Calculations on the band of the antisymmetric Ga-N stretch of NH bonded to three Ga (mixed with the Ga-O stretch of OH bonded to Ga; 11 modes per cell) on OH/H-terminated GaN(10-10) (one OH on each surface Ga, one H on each surface N) (1.0 nm² supercell) with PBEsol yield an avg. bond length (stretching bonds) of 1.946 Å.